DFT results

At the r2SCAN + spin-orbit coupling level, FeRu4ZnGa2 (P4/mmm) shows a Fe orbital moment for magnetization along the b axis of 0.055 μ_B and a Ru orbital moment for magnetization along the b axis of -0.002 μ_B.
At the r2SCAN+rVV10 level, Au-197 Mossbauer data on CuAuTe (C2/m) shows an Au quadrupole splitting of 1.68 mm/s, an electric field gradient V_zz at Au of 14.7 ×10²¹ V/m² and an Au-site field-gradient asymmetry parameter of 0.70.